First-principles data

When NbTaK2O6 (Cm, No. 8) is calculated with HSE06, the m_e* is 0.58 mₑ.

When MgZnSeTe (Cc) is calculated with PBEsol, the m_e* is 0.13 mₑ.

We ran HSEsol on Na3CrH6 (C2/m) and found that its m_e* is 0.65 mₑ.

When C11H24Cl6Al2Te2 (P-1, No. 2) is calculated with rVV10 (remark: doubtful), the m_e* is 4.45 mₑ.

We ran PBEsol on Rb2PbCl4 (C2/m) and found that its m_e* is 0.76 mₑ.

When anosovite-type Ta3N5 (-3% [001] uniaxial strain) is calculated with r2SCAN, the m_e* is 0.48 mₑ.

We ran TASK on cubic perovskite MnTlF3 and found that its m_e* is 0.51 mₑ.

We ran HSE06 on CaSrCsO6Br (R3, No. 146) (keeping the CsSrCaO6I lattice) and found that its m_e* is 0.74 mₑ.